Calculated properties

MoO$_{2}$(TeO$_{3}$) in P2$_{1}$/c
functional: r²SCAN+rVV10
stiffness matrix element C$_{46}$: 3.8 GPa